Simulation summary

orthorhombic CaScZr2N4 in Imma, orthorhombic was studied in DFT-r2SCAN, where its nearest-neighbour bond length d(Zr–N) equals 2.23 Å, its nearest-neighbour bond length d(Sc–N) equals 2.33 Å and its nearest-neighbour bond length d(Ca–N) equals 2.39 Å. Within DFT-r2SCAN, rhombohedral LaScAu4In2 in R-3m, rhombohedral is found to have a nearest-neighbour bond length d(Sc–Au) of 2.79 Å, a nearest-neighbour bond length d(Au–In) of 2.88 Å and a nearest-neighbour bond length d(La–Au) of 3.15 Å. Within r2SCAN+rVV10, triclinic C17H13BrClNO in P-1, triclinic is found to have a nearest-neighbour bond length d(C–Br) of 1.91 Å. monoclinic ScW2Mn9 in C2, monoclinic was studied in DFT-r2SCAN, where its first-neighbor distance r(Mn–Mn) equals 2.38 Å, its nearest-neighbour bond length d(W–Mn) equals 2.77 Å and its nearest-neighbour bond length d(Sc–Mn) equals 2.79 Å. monoclinic Sc2OI3 in C2/m, monoclinic was studied in r2SCAN+rVV10, where its nearest-neighbour bond length d(Sc–O) equals 2.06 Å and its nearest-neighbour bond length d(Sc–I) equals 2.88 Å. Within r2SCAN+rVV10, BeZrTe in Cmmm is found to have a first-neighbor distance r(Be–Be) of 2.11 Å, a nearest-neighbour bond length d(Be–Te) of 2.39 Å and a nearest-neighbour bond length d(Be–Zr) of 2.65 Å. Within r2SCAN+U, tetragonal CrRhTiO6 in P42nm, tetragonal is found to have a nearest-neighbour bond length d(Cr–O) of 1.90 Å, a nearest-neighbour bond length d(Rh–O) of 1.95 Å and a nearest-neighbour bond length d(Ti–O) of 1.95 Å. Within r2SCAN+rVV10, triclinic C14H14B2N2NiO8S4 in P-1, triclinic is found to have a nearest-neighbour bond length d(C–S) of 1.71 Å and a nearest-neighbour bond length d(Ni–S) of 2.16 Å. Within r2SCAN+rVV10, C3H8Cl5N2NaO2Os in P-1 is found to have a nearest-neighbour bond length d(Os–Cl) of 2.31 Å and a nearest-neighbour bond length d(Na–O) of 2.33 Å. monoclinic CuAuTe in C2/m, monoclinic was studied in r2SCAN+rVV10, where its first-neighbor distance r(Cu–Cu) equals 2.57 Å, its nearest-neighbour bond length d(Cu–Au) equals 2.62 Å and its nearest-neighbour bond length d(Cu–Te) equals 2.65 Å. Within DFT-r2SCAN, trigonal RuRh in P-3m1, trigonal is found to have a first-neighbor distance r(Ru–Ru) of 2.59 Å and a nearest-neighbour bond length d(Ru–Rh) of 2.65 Å. tetragonal Zr4CoGa in P4/mcc, tetragonal was studied in DFT-r2SCAN, where its first-neighbor distance r(Ga–Ga) equals 2.72 Å and its nearest-neighbour bond length d(Zr–Co) equals 2.72 Å. Within DFT-r2SCAN, tetragonal BaInGa in P4/nmm, tetragonal is found to have a nearest-neighbour bond length d(In–Ga) of 2.95 Å and a nearest-neighbour bond length d(Ba–Ga) of 3.48 Å. Within DFT-r2SCAN, orthorhombic Y3Al5 in Cmcm, orthorhombic is found to have a first-neighbor distance r(Al–Al) of 2.70 Å and a nearest-neighbour bond length d(Y–Al) of 2.98 Å. Within DFT-r2SCAN, HfZrIr2 in Cmcm is found to have a nearest-neighbour bond length d(Hf–Ir) of 2.69 Å and a nearest-neighbour bond length d(Zr–Ir) of 2.72 Å. Within DFT-r2SCAN, tetragonal UNiGa5 in P4/mmm, tetragonal is found to have a nearest-neighbour bond length d(Ni–Ga) of 2.48 Å, a first-neighbor distance r(Ga–Ga) of 2.60 Å and a nearest-neighbour bond length d(U–Ga) of 2.97 Å. Within DFT-r2SCAN, rhombohedral NaRaSc(BO3)2 in R-3, rhombohedral is found to have a nearest-neighbour bond length d(B–O) of 1.37 Å, a nearest-neighbour bond length d(Sc–O) of 2.09 Å, a nearest-neighbour bond length d(Na–O) of 2.39 Å and a nearest-neighbour bond length d(Ra–O) of 2.84 Å. tetragonal Tl2PtBrCl5 in I4mm, tetragonal was studied in r2SCAN+rVV10, where its nearest-neighbour bond length d(Pt–Cl) equals 2.33 Å, its nearest-neighbour bond length d(Pt–Br) equals 2.45 Å and its nearest-neighbour bond length d(Tl–Br) equals 3.45 Å. Cs2NiCrSe4 in C2/c was studied in r2SCAN+rVV10, where its nearest-neighbour bond length d(Cr–Se) equals 2.29 Å, its nearest-neighbour bond length d(Ni–Se) equals 2.33 Å and its nearest-neighbour bond length d(Cs–Se) equals 3.55 Å. orthorhombic Ni2IrB in Cmcm, orthorhombic was studied in DFT-r2SCAN, where its nearest-neighbour bond length d(Ni–B) equals 2.04 Å and its nearest-neighbour bond length d(Ir–B) equals 2.16 Å. monoclinic Eu2FeSbO6 in C2/m, monoclinic was studied in r2SCAN+U, where its nearest-neighbour bond length d(Sb–O) equals 1.97 Å, its nearest-neighbour bond length d(Fe–O) equals 2.08 Å and its nearest-neighbour bond length d(Eu–O) equals 2.41 Å. Within DFT-r2SCAN, orthorhombic Y2NiAl2 in Immm, orthorhombic is found to have a nearest-neighbour bond length d(Ni–Al) of 2.47 Å and a nearest-neighbour bond length d(Y–Al) of 3.11 Å. Within r2SCAN+rVV10, monoclinic Eu2Cl5 in C2/c, monoclinic is found to have a nearest-neighbour bond length d(Eu–Cl) of 2.78 Å. Within DFT-r2SCAN, orthorhombic Ag2TaNbO6 in P21212, orthorhombic is found to have a nearest-neighbour bond length d(Nb–O) of 1.91 Å, a nearest-neighbour bond length d(Ta–O) of 1.91 Å and a nearest-neighbour bond length d(Ag–O) of 2.42 Å.